r2SCAN run on ternary skutterudite Ge3Ir2Se3 (R-3) finished: a-axis lattice thermal conductivity at room temperature (r2SCAN, phonon BTE) = 9.95 W/(m·K), lattice contribution to the thermal conductivity along b at room temperature (Boltzmann transport, r2SCAN meta-GGA) = 9.95 W/(m·K), c-axis κ_lat at room temperature from first-principles Boltzmann transport (r²SCAN) = 9.37 W/(m·K), mean free path above which phonons carry half of the heat at room temperature (Boltzmann transport, r²SCAN) = 119.2 nm, direction-averaged phonon thermal conductivity of the isotopically pure crystal at room temperature from the Boltzmann transport equation with r2SCAN = 10.02 W/(m·K), proportion of heat-carrying phonon scattering due to four-phonon interactions in an r2SCAN BTE calculation at room temperature = 2.2 %
r2SCAN run on Sc3ZrN4 (Cmmm), (010) slab finished: specific surface energy = 1.47 J/m2
r2SCAN+rVV10 run on In4BiTe2 (I41/amd), (112) slab finished: specific surface energy = 0.35 J/m2
r2SCAN run on orthorhombic LiO2 finished: formation enthalpy = -0.99 eV per atom
r2SCAN+U run on Cu3Ti2Ta2O12 (Pn-3) finished: formation enthalpy = -2.47 eV per atom
HSE06+D3 run on MgGe2Si2Se2 (R-3m) finished: volume per atom = 21.4 Å3/atom
r2SCAN+U run on Ni17O24 (P2/m), temperature: 300 (remark: without scattering by spins) finished: lattice thermal conductivity along the most conductive direction at room temperature (BTE, r2SCAN+U) = 31.78 W/(m·K), directionally averaged isotopically pure lattice thermal conductivity κ_lat at room temperature from the Boltzmann transport equation with r²SCAN+U = 18.12 W/(m·K), κ_L along a at room temperature (BTE, r2SCAN+U) = 11.09 W/(m·K), κ_lat,b (300 K, BTE, r²SCAN+U) = 31.78 W/(m·K), phonon thermal conductivity in the c direction at room temperature from the BTE with r2SCAN+U force constants = 9.08 W/(m·K)
r2SCAN+rVV10 run on Cu6V2SeS7 (R3m) finished: theoretical density = 4.24 g/cm3, energy relative to competing phases = 1 meV atom⁻¹, E_coh per atom = 4.36 eV per atom
HSE06+D3 run on Ba3Mg2Cd4As6 (I4/mmm) finished: magnetic moment = 0.00 μB/atom
r2SCAN+rVV10 run on CsBi (P212121) finished: formation enthalpy = -0.54 eV per atom
r2SCAN run on KBaBiUO7 (Imma), (010) slab finished: specific surface energy = 0.75 J/m2
r2SCAN run on PtTaN2 (P63/mmc) finished: formation enthalpy = -0.58 eV per atom